Formula	Theory	Remark	Result
Zn0.1875Cd0.8125Se/GaSb on GaSb(110)	HSE06+SOC	-	Ev(Zn0.1875Cd0.8125Se) - Ev(GaSb) -1.477 eV; calculated band gap Eg of Zn0.1875Cd0.8125Se 1.403 eV; calculated band gap Eg of GaSb 0.593 eV
La0.5Bi0.5LuO3–BiYO3 heterointerface, strained to La0.5Bi0.5LuO3 (001)	a dielectric-dependent hybrid+SOC	-	Ev(La0.5Bi0.5LuO3) - Ev(BiYO3) -0.210 eV; calculated band gap Eg of La0.5Bi0.5LuO3 3.986 eV; calculated band gap Eg of BiYO3 3.620 eV
Ba0.5Pb0.5HfO3–LaScO3 heterointerface, strained to LaScO3 (001)	a dielectric-dependent hybrid+SOC	-	Ev(Ba0.5Pb0.5HfO3) - Ev(LaScO3) 0.492 eV; calculated band gap Eg of Ba0.5Pb0.5HfO3 3.998 eV; calculated band gap Eg of LaScO3 6.168 eV
ZnO–MgZnO (Mg content 31.25%) heterointerface, strained to ZnO (10−10)	HSE06+SOC	this method failed a lab check: barrier for holes	Ev(ZnO) - Ev(Mg0.3125Zn0.6875O) 0.304 eV